Compound, System, Functional, Remark, Thermodynamic threshold energy at 0 K [eV]
the gas-phase dissociative ionization e⁻ + SiH(OMe) → SiH + OCH3⁺ (rearranged) + 2 e⁻, -, ωB97M-V//ωB97X-D3(BJ), not checked against measurements, 11.84
(CH₃)₂CN⁺ (rearranged) + H + 2e⁻ channel in the electron ionization of gas-phase NiPr, parent molecule: isopropylnitrene, r2SCAN-D4//ωB97X-D3(BJ), not checked against measurements, 7.55
Si(CF₃)₂⁺ (isomerized) + CF₃ + 2e⁻ channel in electron-impact ionization of gas-phase Si(CF₃)₃, -, PBE0-D3(BJ)//ωB97X-D3(BJ), not checked against measurements, 10.01
gas-phase ion-pair formation e⁻ + WOF4(NHMe2) → WF4(NHMe2)⁺ + O⁻ + e⁻, -, ωB97M-V//ωB97X-D3(BJ), not checked against measurements, 12.76
gas-phase dissociative ionization e⁻ + InMe3(OMe2) → InMe2(OMe2) + CH3⁺ + 2 e⁻, -, PBE0-D3(BJ)//ωB97X-D3(BJ), not checked against measurements, 12.70
SnHI⁻ + I dissociation channel of electron attachment to an isolated SnHI₂ molecule, -, r2SCAN-D4//ωB97X-D3(BJ), not checked against measurements, -0.14
gas-phase EI fragmentation Ta(O)H₂ + e⁻ → [TaH₂]⁺ + O + 2e⁻, -, CCSD(T)//ωB97X-D3(BJ), not checked against measurements; some of this molecule's thresholds have a large triples correction, 15.96
the gas-phase dissociative electron attachment e⁻ + SiHFI → SiHI + F⁻, -, PBE0-D3(BJ)//ωB97X-D3(BJ), not checked against measurements, 1.83
gas-phase ion-pair formation e⁻ + ZnH(NEt2) → Zn(NEt2)⁺ + H⁻ + e⁻, -, PBE0-D3(BJ)//ωB97X-D3(BJ), not checked against measurements, 9.75
CH₂FCH⁺ (rearranged) + H + 2e⁻ channel in the electron ionization of gas-phase CH₂FCH₂, parent molecule: 2-fluoroethyl radical, B2GP-PLYP-D3(BJ)//ωB97X-D3(BJ), not checked against measurements, 11.50
gas-phase ion-pair formation e⁻ + YCl3(SMe2) → YCl3⁻ + Me2S⁺ + e⁻, -, ωB97M-V//ωB97X-D3(BJ), not checked against measurements, 8.38
SiOBr⁻ + Br dissociation channel of electron attachment to an isolated SiOBr₂ molecule, -, PBE0-D3(BJ)//ωB97X-D3(BJ), not checked against measurements, 0.39
gas-phase electron-impact dissociative ionization IrO₂H₂ + e⁻ → O⁺ + Ir(O)H₂ + 2e⁻, -, PBE0-D3(BJ)//ωB97X-D3(BJ), not checked against measurements, 18.57
IrClBr₂⁻ + Cl dissociation channel of electron attachment to an isolated IrCl₂Br₂ molecule, -, r2SCAN-D4//ωB97X-D3(BJ), not checked against measurements; a ground state's spin is unsure, -0.65
GaCl(PH₃) + Cl⁻ channel of DEA to gaseous GaCl₂(PH₃), -, ωB97M-V//ωB97X-D3(BJ), not checked against measurements, -1.33
the gas-phase dissociative electron attachment e⁻ + CHFCl2 → CHFCl + Cl⁻, -, B2GP-PLYP-D3(BJ)//ωB97X-D3(BJ), not checked against measurements, -0.20
gas-phase EI fragmentation BCl(OH) + e⁻ → [B(OH)]⁺ + Cl + 2e⁻, -, r2SCAN-D4//ωB97X-D3(BJ), not checked against measurements, 12.89
the gas-phase ion-pair formation e⁻ + TiF3(NH2) → TiF2(NH2)⁺ + F⁻ + e⁻, -, PBE0-D3(BJ)//ωB97X-D3(BJ), not checked against measurements, 10.54
the gas-phase ion-pair formation e⁻ + RuBr2(CO) → RuBr2⁻ + CO⁺ + e⁻, -, B2GP-PLYP-D3(BJ)//ωB97X-D3(BJ), not checked against measurements, 12.73
I⁻ formation from gas-phase SrI by electron attachment with loss of atomic Sr, -, PBE0-D3(BJ)//ωB97X-D3(BJ), not checked against measurements; the neutral has a lower form, 0.06
gas-phase ion-pair formation e⁻ + Hdmamp → (CH3)2NCHC(CH3)2OH⁺ + H⁻ + e⁻, parent molecule: 1-dimethylamino-2-methyl-2-propanol, r2SCAN-D4//ωB97X-D3(BJ), not checked against measurements, 8.30
gas-phase EI fragmentation BOCl + e⁻ → [BCl]⁺ + O + 2e⁻, -, r2SCAN-D4//ωB97X-D3(BJ), not checked against measurements, 17.94
dipolar dissociation (DD) channel e⁻ + WHCl₅ → H⁻ + [WCl₅]⁺ + e⁻ (gas phase), -, ωB97M-V//ωB97X-D3(BJ), not checked against measurements, 9.29
dipolar dissociation (DD) channel e⁻ + ZnCl(NSi₂H₆) → Cl⁻ + [Zn(NSi₂H₆)]⁺ + e⁻ (gas phase), -, B2GP-PLYP-D3(BJ)//ωB97X-D3(BJ), not checked against measurements, 9.06
gas-phase dissociative electron attachment e⁻ + Ge(OEt)3 → Ge(OEt)2 + OEt⁻, -, B2GP-PLYP-D3(BJ)//ωB97X-D3(BJ), not checked against measurements, -0.08
gas-phase dissociative electron attachment e⁻ + SnMe3(OSiMe3) → SnMe3⁻ + OSiMe3, -, B2GP-PLYP-D3(BJ)//ωB97X-D3(BJ), not checked against measurements, 2.89
"dissociative electron ionisation of an isolated WF₂(NH₂) molecule into WF₂⁺, neutral NH₂ and 2 outgoing electrons", -, CCSD(T)//ωB97X-D3(BJ), not checked against measurements; a ground state's spin is unsure, 12.33
gas-phase dissociative ionization e⁻ + Si(OH)(OtBu)3 → Si(OH)(OtBu)2⁺ + OtBu + 2 e⁻, -, ωB97M-V//ωB97X-D3(BJ), not checked against measurements, 11.12
the gas-phase ion-pair formation e⁻ + COF2 → CF2⁺ + O⁻ + e⁻, -, PBE0-D3(BJ)//ωB97X-D3(BJ), not checked against measurements, 16.66
electron-impact ion-pair formation from gas-phase W(CO)₄(N₂) producing W(CO)₄⁻ and N₂⁺, -, r2SCAN-D4//ωB97X-D3(BJ), not checked against measurements, 14.58
dipolar dissociation (DD) channel e⁻ + SeBr₂ → Br⁻ + [SeBr]⁺ + e⁻ (gas phase), -, CCSD(T)//ωB97X-D3(BJ), not checked against measurements, 7.80
gas-phase dissociative ionization e⁻ + GaCl(OMe) → Ga(OMe)⁺ + Cl + 2 e⁻, -, ωB97M-V//ωB97X-D3(BJ), not checked against measurements, 10.99